- C15H8O7S (P-1): r2SCAN+rVV10 C 2p orbital occupancy per atom 2.6, normalized first moment of the occupied C 2p projected density of states about the VBM -5.28 eV, H 1s orbital occupancy per atom 0.7, normalized first moment of the occupied H 1s projected density of states about the VBM -5.65 eV, O 2p orbital occupancy per atom 4.4, normalized first moment of the occupied O 2p projected density of states about the VBM -4.52 eV
- Ti5V5Si6 (Amm2): r2SCAN meta-GGA plasma frequency 1.41 eV, RMS Fermi velocity 1.41 ×10⁵ m/s, ρ·λ 38.8 ×10⁻¹⁶ Ω m², ω_p,min 1.06 eV, maximum plasma frequency 1.62 eV, resistivity–mean free path product along the best axis 30.9 ×10⁻¹⁶ Ω m²